DFT results

At the RPBE level, a single Cu adatom at a B step (with a triangular microfacet), with Sn in every second site of its edge, of Cu(111) (remark: the same calculation in r2SCAN+rVV10 missed its lab check on barriers; the adatom is metastable, as it's lower once it enters or rearranges the surface; the added element's arrangement is assumed) shows an upper-terrace diffusion barrier (hopping) of 0.079 eV, a migration barrier along the step bottom, by hopping of 0.299 eV, a barrier for adatom descent by rolling over the step edge, from the upper-edge site of 0.506 eV, an Ehrlich–Schwoebel barrier for hopping (step-descent saddle energy minus terrace saddle energy) of 0.486 eV, a push-out barrier for step descent, from the upper edge of 0.088 eV and an excess energy of the exchange-descent transition state over the terrace-diffusion transition state of 0.068 eV.